Simulation summary

Formula & Case & Functional & Remark & Al 2p3/2 core-level binding energy relative to E$_{F}$ (calibrated against one experimental peak) [eV] & Al 2p3/2 BE shift from the substrate signal [eV] & Initial-state part of BE(Al 2p3/2) − BE(substrate Al 2p3/2) [eV] & Screening component of the substrate-referenced aluminum 2p3/2 binding-energy shift [eV] \\
\hline
clean Al(111) surface & surface Al atom (bonded to 6 Al, and to C of the adsorbate; 0.6 Å above the adsorbate-free surface's top heavy atom; one of 2 alike) beside the adsorbed product of the step AlMe2* → AlMe* + Me* (earlier: AlMe3 monomer dissociates at its bond to Me), coverage 0.91 per nm² & r2SCAN ΔSCF on r2SCAN+rVV10 geometries & its lab check passed, but had no case like this; the product may have lower forms & 72.61 & -0.04 & -0.12 & 0.08 \\